Calculated properties

RPBE//rev-vdW-DF2 predicts that the elementary step Rh(CH2CHCH2)2* → Rh(CH2CHCH2)(CH2CCH2)* + H* on the Si-terminated (011) surface of MnP-type RhSi (axes b < a < c) (remark: the barrier may be too low, as DFT didn't follow the whole path) has an activation energy from the adsorbed reactant of 1.21 eV. rev-vdW-DF2 predicts that the elementary step MoO3* + * → MoO2* + O* on Mo(321) (remark: this method missed its lab check) has an activation energy from the adsorbed reactant of 0.15 eV and a transition-state energy relative to the gas-phase reactant of -7.22 eV. r2SCAN+rVV10//rev-vdW-DF2 gives the reaction Ru(chd)* → Ru* + chd* on Ru(0001) (chd: 1,3-cyclohexadiene) (remark: the same calculation in rev-vdW-DF2 missed its lab check) an activation energy from the adsorbed reactant of 0.47 eV. optB88-vdW//rev-vdW-DF2 predicts that the dissociation step *NH2NH → *NH2 + *NH on the (100) facet of HfN terminated by both Hf and N (remark: the same calculation in rev-vdW-DF2 missed its lab check; the program warned about an electronic state) has an activation energy from the adsorbed reactant of 0.59 eV.